Computed values

DFT-HSE06 predicts that CsTa(PO4)2(11-2) surface in C2/m, No. 12 (top layer 2 O, then O, from the bulk band edges) has a conduction band minimum below the vacuum level of 4.0 eV.
DFT-r2SCAN predicts that the (113) surface of TiNb4 in Fmmm (ending in Nb over Nb and Ti) has a WF of 4.2 eV.
DFT-r2SCAN predicts that the (100) surface plane of rubidium tantalum vanadium oxide (RbTaV2O8) in Pnma, No. 62 (top layer O, then 2 O) has an outward relaxation of surface O atoms relative to the slab center of -0.13 Å.
r2SCAN+U predicts that the (11-1) surface of SrCoGe2O6 in C2/c (ending in SrO over O, from the bulk band edges) has an E_vac − E_VBM of 5.3 eV.
r2SCAN with HSE06 band edges gives a vacancy on the Sc sublattice (VSc) in ScTiSbO6 in P-31c, No. 163 (remark: further charges may be stable) a (3+/2+) level relative to the valence band maximum of 0.61 eV, a (3+/2+) level's depth below the conduction band minimum of 3.82 eV, a (2+/+) level relative to the valence band maximum of 1.03 eV, a (2+/+) level's depth below the conduction band minimum of 3.41 eV, a (+/3-) level relative to the valence band maximum of 1.24 eV and a (+/3-) level's depth below the conduction band minimum of 3.20 eV.
DD-RSH-CAM predicts that an interstitial H atom (H_i) in silver indium sulfide (AgInS2) in R-3m, No. 166 has a (+/0) level relative to the valence band maximum of 1.15 eV and a (+/0) level's depth below the conduction band minimum of 0.01 eV.
r2SCAN with HSE06 band edges predicts that N on O's site in scheelite SrWO4 in I41/a (remark: further charges may be stable) has an E_ZPL (electron capture, initial charge 0) of 3.45 eV, a reorganization energy for electron capture by the q = 0 defect of 1.00 eV, an average phonon energy ⟨ħω⟩ for electron trapping at a defect of charge 0 of 72 meV, a classical electron capture barrier ΔE_b (initial charge 0) of 1.52 eV, an E_em (radiative e⁻ capture, initial charge 0) of 2.46 eV and an emission linewidth at room temperature for electron capture by the 0 charge state of 0.67 eV.
DFT-r2SCAN predicts that copper chromium oxide (Cu5Cr2O10) in P-1, No. 2 has a saturation magnetisation μ_0M_s of 0.17 T and a spin polarisation at the Fermi level of -100 %.